Simulation summary

clean amorphous InGaZnO₄, C atom (bonded to 3 H and C; one of 2 alike) of intact adsorbed iPrOH, θ = 0.86 nm⁻² | PBEsol ΔSCF on r2SCAN+rVV10 geometries (remark: not checked against measurements; one small patch, and a learned potential made the glass) | core-level C 1s binding-energy shift (relative to C bonded to 3 H and C in gaseous iPrOH) -0.22 eV